compound; space group; functional; formation energy from the elements [eV/atom]; experiment
LiNOSi; Pna2₁, orthorhombic; r2SCAN; -1.95; -
La4Cu3ReO12; P63/mmc; r2SCAN; -2.47; -
Al₂Cs₃F₉; R-3m, rhombohedral; r2SCAN; -3.46; -
C₄PdRb₂; P-3m1, trigonal; r2SCAN+rVV10; 0.23; -
LaPdSn; P-62m, hexagonal; r2SCAN; -0.98; -
Al₃Cr₂Fe₃O₁₂; R-3, rhombohedral; r2SCAN+U; -2.48; -
Mn₂O₅Sr₂; Pbam, orthorhombic; r2SCAN+U+rVV10; -2.63; -
Al₃AuSr; I4mm, tetragonal; r2SCAN; -0.54; -
Ba2NiSi2; Cmcm; r2SCAN; -0.48; -
Y2Th4O11; Cm; r2SCAN; -4.04; -
KBeSb; P63/mmc; r2SCAN; -0.36; -
CuMn₂O₄; Imma, orthorhombic; r2SCAN+U; -1.65; -
Th5OsAs4; P4/nmm; PBE; -1.14; -
As₂CdP₂; P2₁/c, monoclinic; r2SCAN; -0.07; -
AsLiZn; P4/nmm, tetragonal; r2SCAN+rVV10; -0.54; -
Fe₂O₅Sr₂; P4/mmm, tetragonal; r2SCAN+U; -2.38; Fe2O5Sr2 (Ima2): formation enthalpy = -509.6 kcal/mol (298 K)
Li2CoMnO4; P1; r2SCAN+U; -1.93; -
SrCaHf2O6; Pmn21; r2SCAN; -3.64; -
AgBr₅Pd; P-1, triclinic; r2SCAN+rVV10; -0.33; -
AsBaK; P6₃/mmc, hexagonal; optB86b-vdW; -0.88; -
La₂O₇Sc₂Sr; I4/mmm, tetragonal; PBE; -3.34; -
NO₂YZr; Pna2₁, orthorhombic; r2SCAN; -3.07; -
Br₇TeV₃; P3m1, trigonal; r2SCAN+rVV10; -1.05; -
Ni₂O₃; R-3c, rhombohedral; r2SCAN+U; -0.94; Ni2O3 (phase not stated): formation enthalpy = -489.5 kJ/mol